DFT results

compound & case & functional & remark & result \\
\hline
zinc-blende SiC & substitutional Mn impurity at the Si site, 3C polytype, charge 0, spin 3/2, about Cs symmetry, nucleus: C with 3 Si at 1.87 to 1.89 Å and 1 Mn at 1.97 Å, 1.97 Å from the atom with the most spin, mean of 2 alike & hybrid DFT (HSE06) & - & smallest-magnitude principal value of the ¹³C hyperfine tensor -16.8 MHz; middle principal component of the carbon-13 HFC tensor (ordered by magnitude) -19.0 MHz; A(¹³C) principal value (largest in magnitude) -32.5 MHz; core-polarization contribution to the ¹³C isotropic hyperfine coupling constant 7.64 MHz \\
wet-etch reaction in which aqueous OH⁻ breaks the Si-Si bond of silicon modeled as a Si(OH)₃-Si(SiH₃)₃ cluster & associative pathway, 3 additional explicit waters, etchant concentration 1 mol/L & ωB97M-V/C-PCM//B3LYP-D4 & this method missed its lab check & Gibbs free energy of the reactant complex relative to the separated reactants at 25 °C -18.0 kJ mol⁻¹; free energy of TS1 (Si–O formation with H transfer) relative to the isolated reactants at 25 °C 32.2 kJ mol⁻¹; ΔG of the first intermediate (adduct) vs. separated reactants at 25 °C 6.7 kJ mol⁻¹; second-intermediate free energy referenced to the free reactants (bond broken, entering group bonded to the centre, 25 °C) -65.6 kJ mol⁻¹; Gibbs free energy change at 25 °C from the isolated reactants to the third transition state (transfer of hydrogen) -37.7 kJ mol⁻¹; ΔGPC relative to isolated reactants (T = 25 °C) -99.0 kJ mol⁻¹ \\